First-principles data

At the AMSET without the carriers' screening of phonons (r2SCAN's bands fitted to HSE06's, with spin-orbit coupling) level, Sn4PbZnNa2 (space group Cc) (temperature: 600, bands: hse06, carriers: holes, doping: 19) shows an intrinsic hole–polar-phonon scattering rate at 600 K of 16.4 per ps and a thermoelectric power from AMSET for 10¹⁹ holes/cm³ at 600 K of 375 μV/K.
According to AMSET without the carriers' screening of phonons (r2SCAN's bands fitted to HSE06's, with spin-orbit coupling), SbAsTe3 (space group R3m) (temperature: 600, bands: hse06, carriers: holes, doping: 19) has an intrinsic hole–polar-phonon scattering rate at 600 K of 42.0 per ps and a thermoelectric power from AMSET for 10¹⁹ holes/cm³ at 600 K of 221 μV/K.
According to AMSET without the carriers' screening of phonons (r2SCAN's bands fitted to HSE06's, with spin-orbit coupling), CuAuWTe4 (space group I222) (temperature: 600, bands: hse06, carriers: holes, doping: 19) has an intrinsic hole–polar-phonon scattering rate at 600 K of 21.0 per ps and a thermoelectric power from AMSET for 10¹⁹ holes/cm³ at 600 K of 418 μV/K.
According to AMSET without the carriers' screening of phonons (r2SCAN's bands fitted to HSE06's, with spin-orbit coupling), Pt5SeS4 (space group P42/m) (temperature: 600, bands: hse06, carriers: holes, doping: 19) has an intrinsic hole–polar-phonon scattering rate at 600 K of 28.8 per ps and a thermoelectric power from AMSET for 10¹⁹ holes/cm³ at 600 K of 422 μV/K.
At the AMSET without the carriers' screening of phonons (r2SCAN's bands fitted to HSE06's, with spin-orbit coupling) level, Se8S (space group C2) (temperature: 600, bands: hse06, carriers: holes, doping: 19) shows an intrinsic hole–polar-phonon scattering rate at 600 K of 60.7 per ps and a thermoelectric power from AMSET for 10¹⁹ holes/cm³ at 600 K of 501 μV/K.